First-principles data

## rearranged form of amorphous SiO2 with free OH, after adsorbing 4.1 HCl per nm², removal of one surface atom as H2O(g), 1.45 nm² cell
r²SCAN+rVV10 results
remark: not checked against measurements; a rebuilt layer, which a real surface needn't reach; an upper bound; one patch of a glass that a learned potential made
energy required for removal at the least strongly held site found, any ligands being taken from the surface: 0.56 eV